{"formula": "natisite-type Li2TiGeO5", "xc": "r2SCAN", "bulk modulus B0 [GPa]": 103}
{"formula": "YCu2ScTe2Se2", "sg": "P21/m", "xc": "HSE06", "net magnetization [μB per atom]": 0.00}